Computed values

| Crystal | Symmetry | Case | Method | Remark | Result |
|---|---|---|---|---|---|
| ruthenium monoaluminide | Pm$\bar{3}$m | Cu diffusion by exchange with a vacancy, on the Ru sublattice, in a pair with one Ru vacancy | PBEsol on r2SCAN geometries | not checked against measurements; an upper bound; activation energies built on it missed their lab check | migration energy for three-dimensional diffusion 2.51 eV; energy of the highest solute–vacancy exchange transition state above the lowest-energy solute–vacancy pair 1.94 eV |
| one added water molecule (whole or as two hydroxyls) in amorphous Ga-Zn oxide (Ga:Zn = 1:5) | - | at a site beside a void where it rests at charge 0 as two hydroxyls, with O bonded to Ga at 1.90 Å, Zn at 2.01 Å, Zn at 2.10 Å, and O bonded to Zn at 1.95 Å, Zn at 2.06 Å | HSE | a learned potential made the glass; not checked against measurements, and a related check on crystals missed; one site in one model; includes a lasting rearrangement of the glass | E$_{2OH}$ − E$_{molecule}$ -0.53 eV |
| amorphous In-Zn-O with In:Zn = 1:3 | - | O atom (bonded to 4 Zn at 1.93 to 2.39 Å), sample 2, generated by quenching, no defect introduced | LAK on r2SCAN geometries | such values missed their lab check; a learned potential made the glass | C_Q(¹⁷O) -1.18 MHz |
| gallium(III) antimonide | - | Ni substituting for Ga | r2SCAN+rVV10 | this charge state isn't settled | Bader charge of the Ni atom in charge state 0 -0.08 e; Bader charge of the Ni atom in charge state -2 -0.17 e |
| adsorbed Al(N(CH$_3$)$_2$)Cl$_2$ on the Al-terminated (110) facet of Al$_3$Ti | - | - | r2SCAN+rVV10//rev-vdW-DF2 | the same calculation in rev-vdW-DF2 missed its lab check | energy of adsorption (negative = exothermic) -2.61 eV; ΔE$_f$ (vs. Al(s), CH$_4$(g), NH$_3$(g), HCl(g), H$_2$(g)) -2.98 eV |
| α-molybdenum dichloride | - | - | r2SCAN+rVV10//rev-vdW-DF2 | not checked against measurements | Δ$_f$H at T = 298 K, harmonic, referenced to Mo(s) + Cl$_2$(g) at p(Cl$_2$) = 1 bar -1.184 eV/atom |
| carborundum | F$\bar{4}$3m | primary knock-on carbon atom, PKA coordinated by 4 Si, 184-atom supercell, 0 K, recoil about 3° off [100] and 52° from the direction to a bonded neighbor, impact parameter 0.2 Å with the C atom 4.3 Å ahead, single trajectory, PKA energy 18.8 eV | r2SCAN molecular dynamics | - | PKA displacement magnitude Δr(t = 23.91 fs) 2.53 Å; PKA displacement magnitude Δr(t = 37.59 fs) 2.96 Å; PKA displacement magnitude Δr(t = 53.7 fs) 3.22 Å; PKA displacement magnitude Δr(t = 82.95 fs) 3.59 Å; PKA displacement magnitude Δr(t = 120.18 fs) 3.99 Å; PKA displacement magnitude Δr(t = 181.91 fs) 3.66 Å |
| the gas-phase dissociative ionization e⁻ + SiF2(NH3) → SiF(NH3) + F⁺ + 2 e⁻ | - | - | CCSD(T)//ωB97X-D3(BJ) | not checked against measurements | thermochemical threshold at 0 K 23.84 eV |